Calculated properties

HSE06 hybrid DFT gives a Si dangling bond (backed by three N) near the interface of Si3N4 on the polar faces of Al0.25Ga0.75N (1.0 Å into the amorphous Si3N4 from interface 2, the N face, (000-1), of Al0.25Ga0.75N against Si3N4, total charge 0, reaction: Si-H + H2O → Si-OH + H2) (remark: one path at one site in one model; not checked against measurements) a forward barrier of 1.77 eV, a reverse barrier of 1.45 eV and a reaction energy (final less initial state) of 0.32 eV.